Ca3Al2Si3O12 (Ia-3d, #230), vacancy on the O sublattice; DFT-HSE06 (remark: further charges may be stable); transition level above valence band (+2/0): 3.52 eV; transition level below conduction band (+2/0): 3.55 eV; transition level above valence band (0/-1): 6.87 eV; transition level below conduction band (0/-1): 0.20 eV
Zn2SnO4 (Cmmm), Zn on Sn's site; r2SCAN with HSE06 band edges (remark: further charges may be stable); transition level above valence band (-1/-2): 1.57 eV; transition level below conduction band (-1/-2): 0.91 eV